Computed values

DSH predicts that Cs₂SeF₂Br₃Cl in Fmm2 has a theoretical band gap of 4.02 eV.
GW (G₀W₀@r²SCAN) gives ordered Sn₀.₇₅Ge₀.₂₅O₂ in P4̄m2 ((110) in-plane biaxial strain of +2%) a theoretical band gap of 2.82 eV.